Computed values

## Cu₄GeSiS₆ in Pc, No. 7, (010) face, slab: large
the study of adsorption in HSE06 (starting from r2SCAN's structures) results
remark: at this coverage
HSE06 ΔE_ads(H): 0.30 eV